DFT results

[rev-vdW-DF2] atomic H adsorbed on PtSi(011) (indexed with b < a < c, Si termination) pre-dosed to 5.1 H per nm², A = 1.58 nm²: shortest adsorbate-to-substrate H–Pt bond distance = 1.63 Å